Calculations on a substitutional In impurity at the Zn site (8-fold site) in BaMg₆Zn₄ (P-6m2, hexagonal) (1 out of 12) with r2SCAN meta-GGA yield an a-axis lattice constant of 7.845 Å, a cell length c of 4.565 Å, an average distance from the dopant site to its 8 nearest neighbors of 2.941 Å and a relative change in volume per atom of 1.444 %.